Simulation summary

Compound & Symmetry & Case & Functional & Remark & Result \\
\hline
AgCuCdSiTe4 & I-4, tetragonal & Al-on-Si substitution & a hydrogen-like model (on r²SCAN+rVV10's band mass) & a hydrogen-like estimate & acceptor ionization energy 0.04 eV; ionization energy of the deepest defect level, measured from the nearer band edge 0.04 eV \\
Sb14Te13S8 & R-3, rhombohedral & - & r²SCAN+rVV10 & without spin-orbit coupling & calculated electronic band gap 0.3 eV \\
BaLa2(Te3O8)(TeO3)2 & C2/c, monoclinic & - & r²SCAN & - & total magnetic moment per atom 0.0 μB/atom \\
HfZn8Si7Sb16 & I-4, tetragonal & (112) surface & r²SCAN & may be polar & surface energy per unit area 0.7 J/m^2 \\
Mg2Pd5Cd & Pbam & - & r²SCAN & - & total magnetic moment per atom 0.0 μB/atom \\
Ni5Ir intermetallic & C2/m, monoclinic & - & r²SCAN & - & ΔHf 0.0 eV/atom \\
Zn(NO3)2 & Pa-3, cubic & (111) surface & r²SCAN & - & surface energy per unit area 0.2 J/m^2 \\
Ca4Ni4Ge3 & Cmcm & - & r²SCAN & - & volume per atom 19 Å3/atom \\